First-principles data

Formula  Space group  Theory  Magnetic moment [Bohr magnetons per atom]  observed
spinel CuCr2Se4  -  r2SCAN  0.75  saturation moment per atom 0.706 μB (spinel, 4 K)
Na2CdSe2  Ibam, No. 72  r2SCAN+rVV10  0.00  -
BaCaYRu4Si4  Cmmm, No. 65  r2SCAN  0.00  -
Hf2TiMoC4  P2/m, No. 10  r2SCAN  0.00  -
TiTa3Os4Ir4Zn3Al  P-43m, No. 215  r2SCAN  0.00  -
LaO(NO3)  P-62c  r2SCAN  0.00  -
magnesium chromate(VI)  P6_3mc, No. 186  r2SCAN  0.00  -
CaBiNiTaO6  Pc, No. 7  HSE06  0.00  -
LaPd2Sn  P2/m, No. 10  r2SCAN  0.00  -
Sb3TeSe3  I-43m, No. 217  r2SCAN+rVV10  0.00  -
Ir11Pt2HgSn12Bi2  R-3m, No. 166  r2SCAN  0.00  -
ZrTa2C3  C2/c, No. 15  r2SCAN  0.00  -
Na4Li3Ba8AgTe8F8  P-42m, No. 111  r2SCAN+rVV10  0.00  -
KSn2Sb2  R-3m, No. 166  r2SCAN  0.00  -
YNiO3  R-3  r2SCAN+U  0.20  -
VSbO5  P2_1/m, No. 11  r2SCAN+rVV10  0.00  -
barium orthotellurate  P-1, No. 2  HSE06  0.00  -
Na2Pt2B  P4/mbm, No. 127  r2SCAN  0.00  -
ordered Sr0.25Ca0.75O  Pm-3m, No. 221  HSEsol  0.00  -
orthorhombic tungsten(VI) fluoride  -  r2SCAN+rVV10  0.00  -
Bi6Al5IrTe6O36  P321, No. 150  r2SCAN  0.00  -
TlZr2AsSe2  P-6m2  r2SCAN+rVV10  0.00  -
Ac3Pd12ThS16  Fm-3, No. 202  r2SCAN  0.00  -
CaHg2Cd2O4(OH)Cl  C2/m, No. 12  r2SCAN+rVV10  0.00  -